Computed values

| compound | system | method | remark | C_Q(¹⁷O) [MHz] | η (EFG) |
|---|---|---|---|---|---|
| InGaZnO4 in a low-density amorphous state at 5.53 g/cm³ | O atom (bonded to 2 In and 2 Zn at 2.07 to 2.17 Å), pristine, quenched model 5 | r2SCAN | such values missed their lab check; a learned potential made the glass | 4.34 | 0.46 |